Simulation summary

SrMgCdCl6 in P-31c by r2SCAN+rVV10 shifted to the HSE06 gap → refractive index in the long-wavelength limit 1.72, electronic contribution to the dielectric constant 2.97, refractive index at 589 nm 1.75, birefringence in the long-wavelength limit 0.015, birefringence at 589 nm 0.016, ν_d 44
TlLa5S8 in I-4 by r2SCAN shifted to the HSE06 gap → refractive index in the long-wavelength limit 2.70, electronic contribution to the dielectric constant 7.29, refractive index at 589 nm 2.93, birefringence in the long-wavelength limit 0.010, birefringence at 589 nm 0.034, energy at which direct absorption first reaches 1 per micrometre 2.67 eV
Rb2SeBr2Cl4 in I4/mmm by r2SCAN+rVV10 shifted to the HSE06 gap → refractive index in the long-wavelength limit 2.17, electronic contribution to the dielectric constant 4.73, refractive index at 589 nm 2.37, birefringence in the long-wavelength limit 0.196, birefringence at 589 nm 0.320, ν_d 6.7
Hg2SnSe4 in I-42m by r2SCAN+rVV10 shifted to the HSE06 gap → refractive index in the long-wavelength limit 2.91, electronic contribution to the dielectric constant 8.46, refractive index at 589 nm 3.21, birefringence in the long-wavelength limit 0.071, birefringence at 589 nm 0.157, energy at which direct absorption first reaches 1 per micrometre 1.11 eV
TlCaMnBr₅ in C2/c, No. 15 by r2SCAN+U+rVV10 shifted to the HSE06 gap → refractive index in the long-wavelength limit 1.86, electronic contribution to the dielectric constant 3.45, refractive index at 589 nm 1.91, birefringence in the long-wavelength limit 0.040, birefringence at 589 nm 0.046, ν_d 26
NaInP₂S₇ in C2, No. 5 by r2SCAN shifted to the HSE06 gap → refractive index in the long-wavelength limit 2.18, electronic contribution to the dielectric constant 4.76, refractive index at 589 nm 2.29, birefringence in the long-wavelength limit 0.096, birefringence at 589 nm 0.132, ν_d 14
ZrS₂ in P6₃mc, No. 186 by r2SCAN+rVV10 shifted to the HSE06 gap → refractive index in the long-wavelength limit 2.81, electronic contribution to the dielectric constant 7.89, refractive index at 589 nm 3.22, birefringence in the long-wavelength limit 0.420, birefringence at 589 nm 0.641, energy at which direct absorption first reaches 1 per micrometre 2.54 eV [experimental value: ZrS2 (P-3m1): refractive index = 1.74 (at 589 nm, least principal value), electronic permittivity = 9.23 (in the basal plane, infrared reflectivity)]
CaY₂Se₂S₂ in P2/m, No. 10 by r2SCAN+rVV10 shifted to the HSE06 gap → refractive index in the long-wavelength limit 2.35, electronic contribution to the dielectric constant 5.52, refractive index at 589 nm 2.50, birefringence in the long-wavelength limit 0.076, birefringence at 589 nm 0.101, energy at which direct absorption first reaches 1 per micrometre 3.15 eV
GeNTe in Cm, No. 8 by r2SCAN+rVV10 shifted to the HSE06 gap → refractive index in the long-wavelength limit 2.72, electronic contribution to the dielectric constant 7.42, refractive index at 589 nm 3.15, birefringence in the long-wavelength limit 0.471, birefringence at 589 nm 0.679, energy at which direct absorption first reaches 1 per micrometre 2.38 eV
H3BO3 in P32 by r2SCAN+rVV10 shifted to the HSE06 gap → refractive index in the long-wavelength limit 1.47, electronic contribution to the dielectric constant 2.15, refractive index at 589 nm 1.47, birefringence in the long-wavelength limit 0.121, birefringence at 589 nm 0.124, ν_d 93 [experimental value: H3BO3 (sassolite, triclinic, P-1): refractive index = 1.456 (single crystal, at 589 nm, middle principal value); H3BO3 (sassolite, P-1): size of the birefringence = 0.119]
CsPb₃Br₇ in C2/m, No. 12 by r2SCAN shifted to the HSE06 gap + SOC → refractive index in the long-wavelength limit 2.27, electronic contribution to the dielectric constant 5.16, refractive index at 589 nm 2.46, birefringence in the long-wavelength limit 0.144, birefringence at 589 nm 0.234, ν_d 7.2
SrTe2F10 in C2/c by r2SCAN+rVV10 shifted to the HSE06 gap → refractive index in the long-wavelength limit 1.64, electronic contribution to the dielectric constant 2.70, refractive index at 589 nm 1.66, birefringence in the long-wavelength limit 0.083, birefringence at 589 nm 0.089, ν_d 48
Li₆Ac₂O₅(O₂) in P1̄, No. 2 by r2SCAN shifted to the HSE06 gap → refractive index in the long-wavelength limit 1.80, electronic contribution to the dielectric constant 3.24, refractive index at 589 nm 1.83, birefringence in the long-wavelength limit 0.045, birefringence at 589 nm 0.049, ν_d 46
AuAsSe in Pca2₁, No. 29 by r2SCAN+rVV10 shifted to the HSE06 gap → refractive index in the long-wavelength limit 3.99, electronic contribution to the dielectric constant 15.9, refractive index at 589 nm 5.12, birefringence in the long-wavelength limit 1.071, birefringence at 589 nm 2.611, energy at which direct absorption first reaches 1 per micrometre 1.06 eV
DyPN₂ in Pmmn, No. 59 by r2SCAN shifted to the HSE06 gap → refractive index in the long-wavelength limit 2.35, electronic contribution to the dielectric constant 5.50, refractive index at 589 nm 2.50, birefringence in the long-wavelength limit 0.369, birefringence at 589 nm 0.450, energy at which direct absorption first reaches 1 per micrometre 3.00 eV
Zn2Y (BaZnFe₆O₁₁) by r2SCAN+U shifted to the HSE06 gap → refractive index in the long-wavelength limit 2.19, electronic contribution to the dielectric constant 4.80, refractive index at 589 nm 2.30, birefringence in the long-wavelength limit 0.034, birefringence at 589 nm 0.040, ν_d 14